## aqueous-phase ligand exchange [Co(H2O)6]²⁺ + C8H4O4²⁻ → [Co(C8H4O4)(H2O)5] + H2O, ligand, in any protonation state: phthalate
r2SCAN-D4/SMD//B3LYP-D4 with no outer waters results
remark: the same calculation in ωB97M-V/SMD missed its lab check; the method's mean absolute error on like measurements is 10.1 log units
decadic logarithm of the complexation constant at 25 °C: 13.2

## As substituting for Si at the metastable form of the coincidence interface of Si-terminated NiSi2(111) with O-terminated α-quartz SiO2(0001), substitutional solute on the Si sublattice at 0.7 Å from the interfacial plane, 0.88 nm² per solute, 7:4 supercell matching, rotation 19.1°, in-plane strain in SiO2 of 2.4% and 2.4%
r2SCAN meta-GGA results
remark: not checked against measurements; an idealized interface, with no sites tried inside the SiO2; the partner has distorted; the clean interface may be only metastable
energy of the segregated solute minus that of the solute on a substitutional site in bulk NiSi2: -1.05 eV

## hexagonal Pd2Si [P-62m, No. 189], V_Si–B complex, ground-state Si site, CN of B = 9 Pd, including the cost of creating the vacancy, B delivered from B2H6 with H2 evolved, Si to its elemental state
r2SCAN meta-GGA results
remark: not checked against measurements
solution energy E_sol excluding zero-point energy: 1.91 eV
E_sol (with ZPE): 1.52 eV

## cubic RuSi [Pm-3m, No. 221], under [211] uniaxial tensile stress
r2SCAN meta-GGA results
remark: past the first instability in r2SCAN
volume strain εV in tension at ε = 7.5%: 3.1 %
volume strain εV in tension at ε = 10%: 4.3 %
volume strain εV in tension at ε = 12.5%: 5.4 %
volume strain εV in tension at ε = 15%: 6.5 %
volume strain εV in tension at ε = 17.5%: 7.7 %
volume strain εV in tension at ε = 20%: 8.8 %

## a 6-layer stack of WSe2 in AbA CaC AbA BcB CaC AbA stacking, sites lettered from the bottom, anions in capitals
r2SCAN+rVV10 results
remark: not checked against measurements
wavefunction weight on layer 5 from the bottom at the conduction band edge Ec: 4 %
wavefunction weight on layer 6 from the bottom at the conduction band edge Ec: 1 %

## cubic In2O3, point defect Tc_In, charge +2, spin 1, on the In site with 6 O at a mean 2.19 Å, about C2 symmetry, nucleus: O with 1 Tc at 1.92 Å and 3 In at 2.31 to 2.36 Å, 1.92 Å from the atom with the most spin, mean of 2 alike
HSE06 hybrid DFT results
¹⁷O A-tensor eigenvalue of smallest magnitude: 4.10 MHz
oxygen-17 hyperfine interaction tensor eigenvalue with the middle absolute value: -5.88 MHz
principal component of A(¹⁷O) with the largest absolute value: -10.4 MHz
A_iso^core(¹⁷O): 4.74 MHz

## (0001)-oriented α-Al2O3 with its surface hydroxylated to 15.3 bridging OH per nm², Cl atom (in Cl5Ga2; bonded to Ga; accepting an H bond from O; Cl-Ga 2.20 Å; one of 2 alike) of the adsorbed product of the step O-H* + Ga2Cl6 → O-Ga2Cl5* + HCl, at a coverage of 0.73/nm²
r2SCAN+rVV10 results
remark: the product may have lower forms
H···acceptor distance of the hydrogen bond accepted from O: 2.44 Å
z − z(top heavy atom of the adsorbate-free surface): 2.7 Å

## Al [Fm-3m], Ti-B pair (Ti on Al's site and interstitial B), 108-site supercell
RPBE on rescaled r2SCAN geometries results
remark: not checked against measurements; the interaction reaches far, so further shells and periodic images may matter
binding energy (most stable structure identified, positive for attraction and negative for repulsion): 0.284 eV

## wurtzite GaN doped with 25% Cr on the cation sites, fully relaxed, single Ga36Cr12N48 SQS
DFT (PBEsol) results
remark: the same calculation in HSE06 missed its lab check; a structure has almost no gap, so the k-mesh may be too coarse
calculated bandgap (counting any defect levels): 0.00 eV

## a Ga vacancy near the interface of HfO2 on GaAs(110), 1.1 Å into the GaAs from interface 2, the lower (110) face of GaAs against HfO2, at a site bonded to 3 As + 1 O
TASK results
remark: one site in one model; one charge is only metastable; the defect moves or rebonds away from this site; the same calculation in HSE06 missed its lab check
ε(+1/0) − E_VBM, GaAs: -0.43 eV
ε(0/-1) − E_VBM, GaAs: -0.04 eV

## W(110)/monoclinic HfO2(010)/W(110) stack, O atom (bonded to 3 Hf at 2.07 to 2.16 Å; 4.0 Å from the defect's centre; 4.4 Å into the monoclinic HfO2(010) from the electrode's outer plane) at C on O's site (1.4 Å outside the electrode's outer plane) in a stack
LAK ΔSCF on r2SCAN geometries results
remark: atoms' shifts narrowly missed their lab check; one small model of the interface; atoms move off their sites; the shift's zero is unsure by a few tenths of an eV
O 1s CLS vs. the average BE 3–5.5 Å from the metal in defect-free m-HfO2(010): -0.09 eV

## bare Ru(0001), band of the bend of CH bonded to two C, Pt and Ru (mixed with the C-C stretch of CH bonded to two C, Pt and Ru; the 2nd highest in wavenumber of 8 such; 2 modes per cell) at the reacting site after the step Pt(MeCp)Me3 → C9H15Pt* + H* (Pt(MeCp)Me3 dissociates at a C-H bond of the ring's methyl), 1.0 nm² cell
DFT (PBEsol) results
remark: not checked against measurements; the product may have lower forms
IR intensity per cell from the dynamic dipole normal to the surface: 2.5 km/mol

## wurtzite AlN [P6_3mc, No. 186], point defect Os_Al, charge 0, spin 1/2, about Cs symmetry, nucleus: Al with 4 N at 1.88 to 1.91 Å, 3.25 Å from the atom with the most spin
PBEsol on HSE06 geometries results
remark: the isotropic part lacks core polarization
²⁷Al isotropic hyperfine coupling constant: 12.8 MHz
²⁷Al dipolar hyperfine coupling b (A∥ = a_iso + 2b): 0.76 MHz

## pristine anatase TiO2(001), etch step CH3F(g) → CH3 (on 1 O) + F (on 1 Ti), with the surface's Ti-O parted (CH3F breaking its C-F bond), A = 1.28 nm² per surface cell
RPBE//r2SCAN+rVV10 results
remark: not checked against measurements; a higher saddle may lie on the way; the saddle covers only a later part of the step; the surface is metastable, as it has a lower form
intrinsic activation energy (relative to the adsorbed reactant): 1.27 eV
saddle-point energy relative to the separated reactants: 1.06 eV

## orthorhombic ZrSi2 [Cmcm, No. 63], vacancy-mediated Y diffusion, substitutional on the Zr site, bound to V_Zr, lattice parameters c < a < b
PBEsol on r2SCAN geometries results
remark: not checked against measurements; activation energies built on it missed their lab check
migration energy in the (010) plane: 5.25 eV
upper bound on the migration barrier for three-dimensional diffusion: 5.79 eV
maximum saddle-point energy of the dopant-moving jumps, with the lowest dopant–vacancy pair as zero: 5.25 eV

## the first intermediate in the aqueous cleavage of the Si-B bond of SiF3-BH3⁻ (a cluster model of boron-doped silicon) by OH⁻, 3 further explicit waters, etchant at 1 mol/L, associative path; at this point: adduct
B3LYP-D4/C-PCM results
remark: continuum solvation is poor at so high a charge
Si–B distance to the leaving group: 2.004 Å
internuclear separation R(Si–O) of the new bond: 1.718 Å
angle of the new bond relative to the bond to the leaving group: 127 degrees